First-principles data

[VASP (HSE06 single points, Freysoldt)] three-coordinate oxygen vacancy neighboring titanium and aluminum in the polar HfO₂ polymorph at a relative chemical potential Δμ(O) of −4 eV: trap depth of the first electron = 2.81 eV, optical ionisation energy of the first captured electron = 3.78 eV, effective Hubbard U of the defect = 1.18 eV, E_binding = 1.61 eV